First-principles data

NaAlO2 (P41212) was studied in r2SCAN+rVV10, where its atomic volume equals 12.3 Å³ per atom.